TaNbMoP3 [Cm, #8], neutral molybdenum antisite on the tantalum site (Mo_Ta), 36-atom supercell, referenced to the pure elements / r²SCAN+SOC (remark: doubtful: it includes the strain energy of another functional's geometry) / formation energy: 0.68 eV
HfTaSe [P4/nmm, #129], neutral hafnium vacancy (V_Hf), 24-site supercell / r²SCAN+D3(BJ) / density of states within about 0.4 eV of the Fermi level: 0.539 states/eV per atom